Task: estimate the RPBE on rescaled rev-vdW-DF2 geometries result for Br in place of one Si atom 2.1 Å below the Ru/Si-terminated CsCl-type RuSi(110) surface (remark: the same calculation in rev-vdW-DF2 missed its lab check on pure metals).
Answer: E<sub>f</sub>(Br_Si) vs. HBr(g) − 0.5 H<sub>2</sub>(g) and solid Si 5.33 eV and segregation energy relative to the equivalent site 4.2 Å below the surface (negative if this site is favored) -0.17 eV